Compound  Symmetry  Case  Method  Remark  Result
rhombohedral TiTaC  R3m, no. 160  -  r2SCAN+SOC  -  electronic density of states near the Fermi level (within about 0.4 eV) 0.600 states/eV per atom
rhombohedral La2FePdO6  R-3, no. 148  -  r2SCAN+rVV10  not the ground state  electronic density of states near the Fermi level (within about 0.4 eV) 0.179 states/eV per atom; electron spin polarization in an energy window around E_F -96.44 %; maximum local spin moment 3.707 μB
tetragonal indium monobismuthide  P4/nmm, no. 129  Si_Bi, 6.25% Si doping  hybrid DFT (HSE06)  -  electronic density of states near the Fermi level (within about 0.4 eV) 0.276 states/eV per atom
TaNi5  F-43m  Cu substituting for Ni (16-fold site), 1 in 20  hybrid DFT (HSE06)  -  electronic density of states near the Fermi level (within about 0.4 eV) 0.456 states/eV per atom
Sr4In2N  I41/amd  B substituting for N, 1 in 4  DFT (r2SCAN)  doubtful: a missing or small moment may come from starting with too little spin, or none  electronic density of states near the Fermi level (within about 0.4 eV) 0.624 states/eV per atom
orthorhombic Zr5Ti3N4  Pmm2, no. 25  V_N^{×} (site 3 of 4), 36-atom supercell  hybrid DFT (HSE06)  -  electronic density of states near the Fermi level (within about 0.4 eV) 0.431 states/eV per atom
tetragonal Au7AgGa2Sb2  I4/mmm, no. 139  V_Au^{×} (12-fold site), 24-atom supercell  DFT-PBEsol  -  electronic density of states near the Fermi level (within about 0.4 eV) 0.420 states/eV per atom
Si3C2Sn  P3m1  O substituting for C (site 2 of 4), 1 in 12  optPBE-vdW  -  electronic density of states near the Fermi level (within about 0.4 eV) 0.134 states/eV per atom
tetragonal CuTi2Sb3  P-4m2, no. 115  As_Sb (5-fold site), 1 out of 12  DFT (LDA)  -  electronic density of states near the Fermi level (within about 0.4 eV) 0.698 states/eV per atom
L12-ordered Fe3Pt  -  Bi_Pt, 1 out of 8  hybrid DFT (HSE06)  doubtful: the cells may be in different spin or electronic states, so their differences needn't come from the stated change  electronic density of states near the Fermi level (within about 0.4 eV) 0.372 states/eV per atom; electron spin polarization in an energy window around E_F -46.18 %; total spin moment m_s of the cell 77.18 μB; maximum local spin moment 3.318 μB
rhombohedral Sc4Ag2ZnGa  R-3m, no. 166  Hf_Sc (next to 4 Ag, 3 Ga and 1 Zn), 1 out of 16  DFT-PBEsol  -  electronic density of states near the Fermi level (within about 0.4 eV) 0.948 states/eV per atom
tetragonal Sr2PtNi3Sb4  P-4m2, no. 115  V_Sb^{×} (site 1 of 3), 30-atom supercell  DFT-PBEsol  -  electronic density of states near the Fermi level (within about 0.4 eV) 0.588 states/eV per atom
orthorhombic Ti3GaC  Cmmm, no. 65  -  HISS  -  electronic density of states near the Fermi level (within about 0.4 eV) 0.424 states/eV per atom
tetragonal HfZrAg  P4/nmm, no. 129  Pb_Ag, 1 out of 8  hybrid DFT (HSE06)  -  electronic density of states near the Fermi level (within about 0.4 eV) 0.709 states/eV per atom
rhombohedral TaBSe  R-3m, no. 166  V_Ta^{×}, 24-atom supercell  HSE06+D3(BJ)  -  electronic density of states near the Fermi level (within about 0.4 eV) 0.256 states/eV per atom
Cr3Ni12Zn  P4/mmm  Pd substituting for Ni (site 1 of 5), 4.17% Pd  r2SCAN+rVV10  -  electronic density of states near the Fermi level (within about 0.4 eV) 1.090 states/eV per atom; electron spin polarization in an energy window around E_F 24.72 %; total spin moment m_s of the cell 17.53 μB; maximum local spin moment 2.861 μB